First-principles data

- Al1 Cd1 Cu1 S3 (space group Cm, no. 8): PBEsol (remark: doubtful) mean clamped-ion dielectric constant 7.120, orientationally averaged refractive index in the long-wavelength limit 2.668
- Br2 Fr1 Na2 O1 Rb1 (space group I4mm, no. 107): LDA mean clamped-ion dielectric constant 3.418, orientationally averaged refractive index in the long-wavelength limit 1.849
- Hf2 N2 S1 (space group I4/mmm, no. 139): r2SCAN mean clamped-ion dielectric constant 5.623, orientationally averaged refractive index in the long-wavelength limit 2.371
- Al1 As1 O1 Zn1 (space group Pca21, no. 29): PBEsol (remark: doubtful) mean clamped-ion dielectric constant 9.302, orientationally averaged refractive index in the long-wavelength limit 3.050
- Au1 La2 Li1 O2 Se2 (space group P-4m2, no. 115), (001) biaxial strain, ε_∥ = +2.4%, ε_⊥ = 0: r2SCAN mean clamped-ion dielectric constant 6.837, orientationally averaged refractive index in the long-wavelength limit 2.615
- Cu1 Ge1 S4 Tl1 (space group I-4, no. 82): PBEsol (remark: doubtful) mean clamped-ion dielectric constant 10.70, orientationally averaged refractive index in the long-wavelength limit 3.271
- MgCd3S2Se2 (space group R3m), at 6 GPa: PBEsol (remark: doubtful) mean clamped-ion dielectric constant 6.321, orientationally averaged refractive index in the long-wavelength limit 2.514
- Mg3ZnSe4 (space group P-43m): HLE16 mean clamped-ion dielectric constant 3.976, orientationally averaged refractive index in the long-wavelength limit 1.994, birefringence Δn (n_e − n_o) 0.000
- Ir4P4TeS3 (space group R3): PBEsol mean clamped-ion dielectric constant 15.64, orientationally averaged refractive index in the long-wavelength limit 3.955
- ZnHfF6 (space group R-3): r2SCAN mean clamped-ion dielectric constant 2.199, orientationally averaged refractive index in the long-wavelength limit 1.483, birefringence Δn (n_e − n_o) 0.009
- Ac1 Cl1 S1 (space group F-43m, no. 216): EV93 mean clamped-ion dielectric constant 4.322, orientationally averaged refractive index in the long-wavelength limit 2.079, birefringence Δn (n_e − n_o) 0.000
- Ba2YAu5S6 (space group C2/m), on the lattice of Ba2YAg5S6: PBEsol (remark: doubtful) mean clamped-ion dielectric constant 10.51, orientationally averaged refractive index in the long-wavelength limit 3.241
- Br2 Ga1 I1 (space group P63/mmc, no. 194), -1.5% equibiaxial strain in (11-20): r2SCAN mean clamped-ion dielectric constant 4.638, orientationally averaged refractive index in the long-wavelength limit 2.154
- Hf1 Se2 (space group Pbca, no. 61): r2SCAN (remark: doubtful) mean clamped-ion dielectric constant 12.05, orientationally averaged refractive index in the long-wavelength limit 3.471; vs experimental value: Hf1 Se2 (P-3m1): electronic permittivity 8.05 (in the basal plane, infrared reflectivity), refractive index 2.84 (at 589 nm, only one index listed)
- Al2 O5 Si1 (space group Pnnm, no. 58): PBEsol mean clamped-ion dielectric constant 2.832, orientationally averaged refractive index in the long-wavelength limit 1.683; vs experimental value: refractive index 1.639 (andalusite, at 589 nm, mean over directions)
- Br6 Cs1 In2 Y1 (space group R3, no. 146): r2SCAN mean clamped-ion dielectric constant 3.468, orientationally averaged refractive index in the long-wavelength limit 1.862
- Cs1 Na2 Rb1 Se2 (space group P4mm, no. 99): LDA mean clamped-ion dielectric constant 4.212, orientationally averaged refractive index in the long-wavelength limit 2.052, birefringence Δn (n_e − n_o) -0.015, lowest zone-center optical phonon frequency (negative if imaginary) 55.22 cm⁻¹
- O3 Pd1 Ra1 (space group P63mc, no. 186): r²SCAN+D3(BJ) mean clamped-ion dielectric constant 5.279, orientationally averaged refractive index in the long-wavelength limit 2.298
- Ba1 Bi1 F1 Mg1 (space group P4/nmm, no. 129): PBEsol (remark: doubtful) mean clamped-ion dielectric constant 8.748, orientationally averaged refractive index in the long-wavelength limit 2.958
- Al1 Ga1 Po1 S4 (space group I-4, no. 82): BLYP mean clamped-ion dielectric constant 6.634, orientationally averaged refractive index in the long-wavelength limit 2.576, birefringence Δn (n_e − n_o) -0.426
- Be1 Bi2 Cs4 (space group R-3m, no. 166): PBEsol (remark: doubtful) mean clamped-ion dielectric constant 5.619, orientationally averaged refractive index in the long-wavelength limit 2.370
- SrTiO3 (space group R-3c): r²SCAN+D3(BJ)-ATM mean clamped-ion dielectric constant 5.638, orientationally averaged refractive index in the long-wavelength limit 2.374, birefringence Δn (n_e − n_o) -0.005; vs experimental value: SrTiO3 (Pm-3m): electronic permittivity 6.1 (refractive index squared), refractive index 2.49 (average index, visible); SrTiO3 (phase not stated): size of the birefringence 0.001 (single crystal, 99% 18O-substituted, ferroelectric, approximate low-temperature maximum, zero field, rotating analyzer)
- Cd3 Mg1 S3 Se1 (space group Pm, no. 6): r2SCAN mean clamped-ion dielectric constant 5.136, orientationally averaged refractive index in the long-wavelength limit 2.266
- Li1 Lu1 S2 (space group I41/amd, no. 141): PBEsol mean clamped-ion dielectric constant 6.512, orientationally averaged refractive index in the long-wavelength limit 2.552, birefringence Δn (n_e − n_o) -0.067
- HgAlGaSe2 (space group C2/m): PBEsol mean clamped-ion dielectric constant 7.839, orientationally averaged refractive index in the long-wavelength limit 2.800
- As1 Cu6 N1 (space group Fm-3m, no. 225): r2SCAN (remark: doubtful) mean clamped-ion dielectric constant 9.361, orientationally averaged refractive index in the long-wavelength limit 3.060
- Bi1 O3 Sc1 (space group C2/m, no. 12): r²SCAN+D3(BJ) mean clamped-ion dielectric constant 5.264, orientationally averaged refractive index in the long-wavelength limit 2.294
- Pb1 S1 (space group P21/m, no. 11), at p = 1.5 GPa: PBEsol (remark: doubtful) mean clamped-ion dielectric constant 12.91, orientationally averaged refractive index in the long-wavelength limit 3.594; vs experimental value: Pb1 S1 (Fm-3m) at ambient pressure: electronic permittivity 17.2 (298 K), refractive index 4.3 (at 632 nm, 298 K)
- Br3 Cl2 In5 (space group C2/m, no. 12): r2SCAN mean clamped-ion dielectric constant 5.657, orientationally averaged refractive index in the long-wavelength limit 2.378
- Al4 C1 O4 (space group Cmc21, no. 36): PBEsol mean clamped-ion dielectric constant 3.359, orientationally averaged refractive index in the long-wavelength limit 1.833; vs experimental value: Al4 C1 O4 (orthorhombic): refractive index 1.985 (at 589 nm, least principal value)
- Br3 Cl1 Li2 Zn1 (space group Cm, no. 8): PBEsol mean clamped-ion dielectric constant 3.067, orientationally averaged refractive index in the long-wavelength limit 1.751
- S5 Sc4 Se1 (space group Pm, no. 6): r2SCAN mean clamped-ion dielectric constant 6.711, orientationally averaged refractive index in the long-wavelength limit 2.591